Calculated properties

Within DFT-r2SCAN, CuInCr4S8 (F-43m) is found to have an E_hull of 0.0 meV/atom, a cohesion energy of 4.11 eV atom⁻¹ and a crystal density of 4.18 g/cm^3.

LiAlAs2O7 (C2) was studied in DFT-r2SCAN, where its E_hull equals 0.0 meV/atom, its cohesion energy equals 4.78 eV atom⁻¹ and its crystal density equals 4.13 g/cm^3. Measurements on LiAlAs2O7 (monoclinic) find a density of 4.146 g/cm³ (calculated from lattice parameters, X-ray).